First-principles data

Ga4Cu2YCa (Amm2) / DFT-r2SCAN / elastic constant (C11): 150 GPa / elastic constant (C12): 72.9 GPa / elastic constant (C13): 25.4 GPa / elastic constant (C22): 144 GPa / elastic constant (C23): 57.9 GPa / elastic constant (C33): 136 GPa
PdNi2Mg8 (C2/m) / DFT-r2SCAN / elastic constant (C11): 93.1 GPa / elastic constant (C12): 36.3 GPa / elastic constant (C13): 39.0 GPa / elastic constant (C22): 97.3 GPa / elastic constant (C23): 48.3 GPa / elastic constant (C33): 123 GPa
Nb5Ge3B (P63/mcm) / DFT-r2SCAN / elastic constant (C11): 371 GPa / elastic constant (C12): 126 GPa / elastic constant (C13): 116 GPa / elastic constant (C33): 336 GPa / elastic constant (C44): 118 GPa
ordered SrTe0.2Se0.8 (I4/m) / r2SCAN+rVV10 / elastic constant (C11): 96.5 GPa / elastic constant (C12): 23.0 GPa / elastic constant (C13): 13.7 GPa / elastic constant (C33): 104 GPa / elastic constant (C44): 21.0 GPa / elastic constant (C66): 30.2 GPa